DFT results

HISS predicts that the point defect W_i in monoclinic hafnium oxide (net spin 1 μB at charge +1 and 0 μB at charge 0) (remark: the spin is unsure; such values missed their lab check) has a vertical emission energy if radiative (electron capture at charge +1) of 0.46 eV and a vertical photoionization energy (electron release from charge 0) of 2.25 eV.